Simulation summary

clean C54 TiSi₂(001) surface, F atom (bonded to Mo, and to Ti of the surface; one of 3 alike) of intact adsorbed MoF6, coverage 0.64 × 10¹⁴ cm⁻² by PBEsol ΔSCF on r2SCAN+rVV10 geometries (remark: not checked against measurements; the thin slab distorts; the surface is metastable, as it has a lower form; partly dissociated, with a bond stretched by over 18%; at best metastable, as a reacted form is lower; a bond of the surface opens) => F 1s binding energy plus the adsorbate-free surface's work function minus the 1s binding energy of F bonded to Mo in gaseous MoF₆ -4.92 eV
Ir(111) with one fcc-bound O atom per four top-layer Ir atoms (2×2 periodicity), Cl atom (bonded to W; Cl-W 2.31 Å) of intact adsorbed WCl5, coverage 0.98 × 10¹⁴ cm⁻² by r2SCAN on r2SCAN+rVV10 geometries (remark: a bond of the surface opens) => ground-state Bader charge of Cl -0.49 e, final-state partial charge on Cl from Bader analysis, including the charge of the core hole 0.05 e, core-hole-induced increase in the adsorbate's Bader electron count (overestimates CT) 0.88
ZrO₂ [P4₂/nmc], Ca substitutional on Zr (CaZr) by DD-RSH-CAM => d_min(Ca–O), q = 0 2.23 Å, Ca displacement from the ideal lattice site, charge state 0 0.04 Å, d_min(Ca–O), q = -2 2.28 Å, Ca displacement from the ideal lattice site, charge state -2 0.00 Å
Ti [P6₃/mmc], B–vacancy complex by PBEsol on rescaled r2SCAN geometries (remark: not checked against measurements) => log10 of the vacancy concentration per host atom required to trap 50% of the B at 100 °C -19.6, log10 of the vacancy concentration per host atom required to trap 50% of the B at 400 °C -11.4, log10 of the vacancy concentration per host atom required to trap 50% of the B at 800 °C -7.6
gaseous BCl(NH2)2, name: diaminochloroborane by binary-encounter-Bethe (BEB) theory on Hartree-Fock orbitals with an ωB97M-V threshold (remark: not checked against measurements) => Maxwellian-averaged ionization rate coefficient at an electron temperature of 2 eV 2.1e-16 m³/s, Maxwellian-averaged ionization rate coefficient at an electron temperature of 3 eV 1.8e-15 m³/s, Maxwellian-averaged ionization rate coefficient at an electron temperature of 5 eV 1.2e-14 m³/s, Maxwellian-averaged ionization rate coefficient at an electron temperature of 10 eV 6.5e-14 m³/s
reaction Ti(N(CH3)2)2Cl2(g) + 11/3 [Al(CH3)2Cl]2(g) + 9/2 H2(g) → Al3Ti(s) + 11/3 Al(CH3)Cl2(g) + 2/3 AlCl3(g) + 2 CH3NCH2(g) + 11 CH4(g) by RPBE//rev-vdW-DF2 (remark: this method missed its lab check, putting depositions too far uphill) => ΔEel for the reaction -1.51 eV, reaction free energy at 200 °C with each gas at 1 bar -6.16 eV, reaction free energy at 300 °C with each gas at 1 bar -7.18 eV, reaction free energy at 400 °C with each gas at 1 bar -8.16 eV
amorphous indium gallium zinc oxide with an atomic ratio of In:Ga:Zn = 2:2:1, Zn atom (bonded to 4 O; 3.82 Å from the defect) at interstitial H (charge -1; as H on metal; nearest metals Zn at 1.9 Å, In at 1.9 Å, In at 2.1 Å, In at 3.2 Å and In at 3.3 Å) by DFT (r2SCAN) (remark: not checked against measurements; a learned potential made the glass; usually not the lowest form at this charge; without the cell's charged background, about 0.2 eV higher per unit of positive charge; with the core hole its sign may differ) => initial-state contribution to the Zn 1s binding energy shift from the average over Zn atoms in the defect-free film -0.35 eV, initial-state contribution to the Zn 1s binding energy shift, referenced to the same atom with no defect present 0.02 eV
reaction Rh(EtCp)(chd)* → Rh(chd)* + (EtCp)* on Rh(111), chd: 1,3-cyclohexadiene by harmonic transition-state theory on RPBE//rev-vdW-DF2 (remark: the path may rise further; only an estimate, as no saddle converged; the reactant is unbound in this method, so this means little) => log10(k1/s⁻¹), forward step, T = 200 °C 6.2, log10(k1/s⁻¹), forward step, T = 300 °C 7.3, log10(k1/s⁻¹), forward step, T = 400 °C 8.1
the gas-phase reaction AlH2Br → AlH + HBr by PBE0-D3(BJ) (remark: not checked against measurements) => enthalpy change of the reaction at 298 K 278.0 kJ mol⁻¹, entropy of reaction at 298 K and 1 bar 121 J/(mol K)
interstitial N₂ molecule in amorphous In-Ga-Zn oxide (In:Ga:Zn = 1:2:1), charge 0, as an N2 molecule, with N bonded to Zn at 2.36 Å, and N bonded to no metal by DFT (r2SCAN) (remark: a learned potential made the glass) => d_N–N 1.094 Å, wavenumber of the highest harmonic normal mode of the defect in a frozen host 2382 cm^-1, average partial charge of that nitrogen from Bader analysis -0.04 e
otherwise hydrogen-covered silicon (001)-(2×1) surface, reaction Ga(CH3)3(g) → Ga(CH3)2* + CH3* (dissociative adsorption) at neighbouring atoms of two dimers in one row (bare Ge and bare Ge), periodic surface cell, 2.36 nm² by rev-vdW-DF2//r2SCAN+rVV10 (remark: not checked against measurements) => reaction energy ΔE, separated reactants → product -2.36 eV
pair of neutral Ne and Pd atoms in vacuum, state: lowest found, energy reference: free atoms by scalar-relativistic r2SCAN (remark: not checked against measurements) => energy relative to the separated atoms at R = 1.8 Å 1.558 eV, energy relative to the separated atoms at R = 2 Å 0.573 eV, energy relative to the separated atoms at R = 2.2 Å 0.195 eV, energy relative to the separated atoms at R = 2.4 Å 0.049 eV, energy relative to the separated atoms at R = 2.6 Å -0.008 eV